Simulation summary

* IrRh7 (Fm-3m): r2SCAN+D3(BJ) near-Fermi-level density of states (DOS, window half-width ≈ 0.4 eV) 1.257 states/eV per atom